Calculated properties

When tetragonal Ca2ZrTiO6 in No. 123 is calculated with PBE (remark: doubtful), the hole mass (harmonic mean over directions) is 1.488 m_e.

We ran PBEsol on rhombohedral Al3GaO6 in No. 146 and found that its hole mass (harmonic mean over directions) is 1.797 m_e.

When orthorhombic Mo2Se3Te in No. 31 is calculated with PBE+D3(BJ), the hole mass (harmonic mean over directions) is 1.038 m_e.

When LiNbO3-type LiTaO3 (+3.6% biaxial strain in the (0001) plane) is calculated with PBE (remark: doubtful), the hole mass (harmonic mean over directions) is 2.586 m_e.

When trigonal LiSbO2 in No. 156 (at 1 GPa) is calculated with LDA (remark: doubtful), the hole mass (harmonic mean over directions) is 0.124 m_e.

We ran PBEsol on monoclinic ScAl7N8 in No. 8 (+4.5% shear strain between [100] and [001]) and found that its hole mass (harmonic mean over directions) is 0.800 m_e, its energy relative to the unstrained cell is 7.098 meV/atom and its shear stress is 4.650 GPa.

We ran PBEsol on Mg4ZnS5 in C2/m and found that its hole mass (harmonic mean over directions) is 0.631 m_e.

When monoclinic Mo4SSe7 in No. 6 (-1.2% uniaxial strain along [100]) is calculated with GFN1-xTB (tight binding) (remark: doubtful: it relaxed to a cell whose proportions differ from the given one's by over 8%), the hole mass (harmonic mean over directions) is 1.267 m_e, the energy relative to the unstrained cell is 1.099 meV/atom and the uniaxial stress, positive in tension is -1.489 GPa.

We ran rev-vdW-DF2 on ZnI2 in R-3m and found that its hole mass (harmonic mean over directions) is 0.675 m_e.

We ran revPBE+D3(BJ) on an ultrathin sheet of SiS2 (on the lattice of GeS2) and found that its hole mass (harmonic mean over directions) is 0.743 m_e.

We ran optB88-vdW on tetragonal Li4AgBr5 in No. 139 (at 0.5 GPa) and found that its hole mass (harmonic mean over directions) is 0.521 m_e.

When hexagonal BaSr2Cl6 in No. 174 (-4.5% biaxial strain in the (0001) plane, other dimensions held) is calculated with PBEsol, the hole mass (harmonic mean over directions) is 1.110 m_e, the energy relative to the unstrained cell is 38.34 meV/atom and the mean in-plane stress, positive in tension is -5.794 GPa.

We ran LDA on cubic SrSnO3 in Pm-3m (remark: doubtful) and found that its hole mass (harmonic mean over directions) is 0.979 m_e.

When orthorhombic HfSn3O8 in No. 21 is calculated with PBEsol (remark: doubtful), the hole mass (harmonic mean over directions) is 3.059 m_e.

When trigonal ScGe2SbTe5 in No. 156 (+0.5% biaxial strain in the (0001) plane) is calculated with PBE, the hole mass (harmonic mean over directions) is 0.125 m_e.

When Ga4Se3S in P-6m2 is calculated with PBE+D3(BJ), the hole mass (harmonic mean over directions) is 0.251 m_e.

When orthorhombic TaNbN2 in No. 44 is calculated with PBE (remark: doubtful), the hole mass (harmonic mean over directions) is 0.162 m_e.

We ran LDA on orthorhombic Sc3InN4 in No. 65 (+1.2% biaxial strain in the (001) plane) and found that its hole mass (harmonic mean over directions) is 0.348 m_e, its energy relative to the unstrained cell is 5.045 meV/atom and its mean in-plane stress, positive in tension is 5.656 GPa.

We ran r²SCAN on cubic BaCaHf2O6 in No. 225 (remark: doubtful) and found that its hole mass (harmonic mean over directions) is 1.306 m_e.

We ran PBE+D3(BJ) on monoclinic LuGa3O6 in No. 8 (+2.4% biaxial strain in the (010) plane) (remark: doubtful) and found that its hole mass (harmonic mean over directions) is 0.969 m_e.

We ran PBEsol on palmierite-type Sr3V2O8 (-1.2% uniaxial strain along [0001]) (remark: doubtful) and found that its hole mass (harmonic mean over directions) is 2.114 m_e.

When wurtzite SnC in P63mc (+1.5% biaxial strain in the (0001) plane, other dimensions held) is calculated with PBE, the hole mass (harmonic mean over directions) is 0.168 m_e, the energy relative to the unstrained cell is 6.802 meV/atom and the mean in-plane stress, positive in tension is 4.445 GPa.

When Li2Sr6SbAsO12 in R-3 (+0.8% biaxial strain in the (11-20) plane) is calculated with PBEsol (remark: doubtful), the hole mass (harmonic mean over directions) is 2.138 m_e.

We ran PBE on CdGa2O4 in R3m (+1.5% shear strain between [1-100] and [0001]) (remark: doubtful) and found that its hole mass (harmonic mean over directions) is 2.259 m_e.

We ran rSCAN on Li8ZrO6 in R-3 and found that its hole mass (harmonic mean over directions) is 1.358 m_e.

When ZnSe (F-43m) is measured, the hole mass is 0.6 m_e (density-of-states). When zinc-blende ZnSe is calculated with r²SCAN, the hole mass (harmonic mean over directions) is 0.281 m_e.

When orthorhombic Na2PtO2 in No. 71 (-2.4% biaxial strain in the (001) plane) is calculated with PBEsol, the hole mass (harmonic mean over directions) is 2.301 m_e.

When monoclinic LaAlO3 in No. 11 is calculated with PW91, the hole mass (harmonic mean over directions) is 1.278 m_e.

We ran r²SCAN on orthorhombic KAg2Cl3 in No. 71 (remark: doubtful) and found that its hole mass (harmonic mean over directions) is 1.031 m_e.

Experiment gives unstrained SiC (α, P63mc) a hole mass of 1 m_e (weighted average). We ran GFN1-xTB (tight binding) on 19H-SiC (+2.25% biaxial strain in the (11-20) plane) and found that its hole mass (harmonic mean over directions) is 1.117 m_e.

When an ultrathin sheet of InS (+0.8% uniaxial strain in its plane, at right angles to a shortest lattice vector) is calculated with PBEsol+D3(BJ) (remark: doubtful), the hole mass (harmonic mean over directions) is 3.344 m_e.

We ran LDA on trigonal PbHgS2 in No. 156 and found that its hole mass (harmonic mean over directions) is 0.565 m_e.